Simulation summary

antiperovskite AlCY3 by PET-OMAD-S (machine-learned potential) => polycrystalline shear modulus in the Voigt-Reuss-Hill approximation 67.20 GPa, Hill Young's modulus EH 157.2 GPa, elastic stiffness c11 180.7 GPa, elastic stiffness c12 28.63 GPa, elastic stiffness c44 61.88 GPa, VRH Poisson's ratio 0.170
P2Se3 (P-3m1, No. 164) by MACE-MPA-0+D3(BJ) (machine-learned potential) => polycrystalline shear modulus in the Voigt-Reuss-Hill approximation 19.17 GPa, Hill Young's modulus EH 50.46 GPa, elastic stiffness c11 77.16 GPa, elastic stiffness c12 33.98 GPa, elastic stiffness c13 30.51 GPa, elastic stiffness c33 68.65 GPa
cubic double perovskite AlO6Sr2Ta by DFT-PBEsol => polycrystalline shear modulus in the Voigt-Reuss-Hill approximation 114.7 GPa, Hill Young's modulus EH 284.9 GPa, elastic stiffness c11 322.7 GPa, elastic stiffness c12 114.1 GPa, elastic stiffness c44 122.2 GPa, VRH Poisson's ratio 0.241
Ba3MgO4 (Pm-3m, No. 221) by MACE-MPA-0 (machine-learned potential) => polycrystalline shear modulus in the Voigt-Reuss-Hill approximation 41.31 GPa, Hill Young's modulus EH 103.8 GPa, ω_max(Γ) of the simulation cell 287.7 1/cm, VRH Poisson's ratio 0.257, longitudinal sound velocity vl (polycrystalline) 4.898 km/s, speed of sound (shear waves, polycrystal) 2.802 km/s